r²SCAN run on Ta3CrAl2C2 (P3m1), +3% biaxial strain in the (0001) plane finished: volume = 14 Å³ per atom
OFR2 run on Ir7Sn (Fm-3m), on the lattice of Pt7Sn finished: theoretical band gap = 0.0 eV
SevenNet-0 (machine-learned potential) run on ZrFeSb (P63mc) finished: lowest optical phonon at the zone centre (negative if imaginary) = 93.81 cm⁻¹
HSE06 run on MnWB (P4/mbm), on the lattice of MoWB (remark: doubtful) finished: elastic constant C44 = 96.58 GPa, Poisson's ratio (Hill average) = 0.174, longitudinal speed of sound in a polycrystal = 5.612 km/s, transverse speed of sound in a polycrystal = 3.527 km/s, elastic Debye temperature = 503.9 K